Calculated properties

## aluminum nitride, Va_N-H_i associate, charge -2, Cs symmetry
PBEsol at r2SCAN's lattice results
average distance between the defect H atom and 2 neighboring Al atoms: 1.643 Å